{"compound": "chlorine-functionalized SiO2(101) in the α-cristobalite phase with 4.9 Cl per nm²", "system": "reaction Cl* + SiMe3(NMe2) → NMe2* + SiMe3Cl (SiMe3(NMe2) = (dimethylamino)trimethylsilane), 1.63 nm² cell, gas at 10 Pa", "method": "transition-state theory on ωB97M-V//r2SCAN+rVV10", "remark": "r2SCAN+rVV10 missed its lab check on sticking probabilities", "Arrhenius activation energy Ea with the adsorbed state as initial state, T = 250 °C [eV]": 1.64, "lg(k/s⁻¹) for the reaction starting from the adsorbed state, 250 °C": -6.6, "base-10 logarithm of the reverse rate coefficient in s⁻¹ at 250 °C": -7.9, "log10 of the reactive uptake coefficient at 250 °C": -19.7}